DFT results

We ran GGA-PBEsol on a neutral gallium-on-arsenic antisite (next to 1 Al and 3 Ga) in Ga2AlAs3 [P3m1, no. 156] (in-plane biaxial strain of +3%, (0001) orientation (pseudocubic {111}), 24-atom simulation cell) (remark: doubtful: the moment doesn't fit the electron count, so bands are partly filled on this k-mesh) and found that its net magnetic moment of the simulation cell (spin only) is 0.775 μB and its largest atomic spin magnetic moment is 0.087 μB.
When carbon on the nitrogen site (site 7 of 7) in GaSc4Al2N7 [I4mm, no. 107] (dopant: C, 14.3%) is calculated with r2SCAN+rVV10 (remark: doubtful), the net magnetic moment of the simulation cell (spin only) is 0.376 μB and the largest atomic spin magnetic moment is 0.126 μB.
We ran HSE on a neutral cesium vacancy in CsCaH3 [R-3m, no. 166] (biaxially strained by -1% in the (111) plane (ordered-cell indices), supercell of 45 atoms) (remark: doubtful) and found that its net magnetic moment of the simulation cell (spin only) is 1 μB.
When nitrogen on the oxygen site (next to 6 Mg) in Mg6CdZnO8 [P4/mmm, no. 123] (site fraction 1/16) is calculated with PBE+D3(BJ) (remark: doubtful: the moment doesn't fit the electron count, so bands are partly filled on this k-mesh), the net magnetic moment of the simulation cell (spin only) is 0.775 μB and the largest atomic spin magnetic moment is 0.360 μB.
We ran DFT-LDA on carbon on the nitrogen site (4-fold site) in AlBN2 [Cm, no. 8] (site fraction 1/16) and found that its net magnetic moment of the simulation cell (spin only) is 1 μB and its largest atomic spin magnetic moment is 0.594 μB.
We ran GGA-PBE on zinc on the boron site in CdB2ZrO6 [R-3, no. 148] (site fraction 1/8) and found that its net magnetic moment of the simulation cell (spin only) is 1 μB and its largest atomic spin magnetic moment is 0.117 μB.
We ran GGA-PBEsol on nitrogen on the oxygen site (site 2 of 3) in GeSi2O6 [C2, no. 5] (dopant: N, 4.17%) and found that its net magnetic moment of the simulation cell (spin only) is 1 μB.
We ran GGA-PBE on indium at a substitutional site (site 1 of 2) in 4H-Ge (dopant: In, 12.5%) (remark: doubtful) and found that its net magnetic moment of the simulation cell (spin only) is 0.198 μB and its largest atomic spin magnetic moment is 0.143 μB.
When indium on the silicon site in ordered Sn0.5Si0.5O2 [C2221, no. 20] (site fraction 1/4) is calculated with GGA-PBE, the net magnetic moment of the simulation cell (spin only) is 1 μB and the largest atomic spin magnetic moment is 0.183 μB.
When a neutral tin vacancy in SnSi2O6 [C2, no. 5] (cell size N_atoms = 36) is calculated with SCAN, the net magnetic moment of the simulation cell (spin only) is 4 μB and the largest atomic spin magnetic moment is 0.730 μB.
We ran r²SCAN on antimony on the sulfur site in beta-NaS ((0001)-oriented, in-plane biaxial strain of +1%, 1 of 16 sites doped) and found that its net magnetic moment of the simulation cell (spin only) is 1 μB and its largest atomic spin magnetic moment is 0.264 μB.
When phosphorus on the oxygen site (next to 2 Al and 2 Lu) in LuAlO3 [R32, no. 155] (dopant: P, 16.7%) is calculated with DFT-LDA, the net magnetic moment of the simulation cell (spin only) is 1 μB and the largest atomic spin magnetic moment is 0.322 μB.